## RhNaSe<sub>2</sub> (P-3m1, #164)
DFT (r2SCAN) results
electron effective mass: 0.34 m_e

## BaLaMg4Pt2 (Amm2)
DFT (r2SCAN) results
interband ε2 (0.5 eV): 70
interband ε2 (0.75 eV): 44
interband ε2 (1 eV): 30
interband ε2 (1.25 eV): 23
interband ε2 (1.5 eV): 18
interband ε2 (2 eV): 18